Ti14TaNb (Amm2) | r2SCAN meta-GGA | net spin moment 0.00 Bohr magnetons per atom
Y4Ir3Pd (P4/mmm) | r2SCAN meta-GGA | density of electronic states at ε_F 0.44 per eV per atom
Sc5CAs2 (Pbam) | r2SCAN meta-GGA | Sc–C nearest-neighbor distance 2.22 angstrom | Sc–As nearest-neighbor distance 2.70 angstrom
Rb2NaOBr (P4/mmm) | r²SCAN with spin–orbit coupling | energy separation of the spin-split valence bands 0.00 meV | valence-band spin-splitting coefficient α 0.00 eV Å | conduction-band spin splitting 0.00 meV | spin-splitting coefficient α_CB 0.00 eV Å
Na5BaCl7 (Cmcm) | r²SCAN+rVV10 | zz component of the Ba electric-field-gradient tensor in its principal axis system 4.45 ×10²¹ V/m² | asymmetry parameter η of the Ba EFG tensor 0.36 | magnitude of the Ba quadrupole coupling constant 25.4 MHz | highest-frequency Ba NQR line 13.0 MHz
KInGe (P4/nmm) | r2SCAN meta-GGA | mean net atomic charge of K from Bader analysis 0.74 e | mean net atomic charge of In from Bader analysis 0.21 e | mean net atomic charge of Ge from Bader analysis -0.95 e
KNa2CrO4 (I222) | r²SCAN+U | ΔE_f -1.98 eV atom⁻¹
Pb2HgO2IBr (Cm) | r²SCAN+rVV10 | ΔE_f -0.98 eV atom⁻¹